{"formula": "CdS4Sc2 thiospinel", "case": "gap: HSE06, wavelength: 589, thickness: 500", "xc": "r2SCAN with independent particles and HSE06's gap", "variation of the optical absorption onset with polarisation [eV]": 0.00, "optical absorption coefficient α at 589 nm [per μm]": 0.88, "photovoltaic efficiency limit for an absorber thickness of 500 nm [%]": 15.7, "independent-particle electronic dielectric constant": 6.17}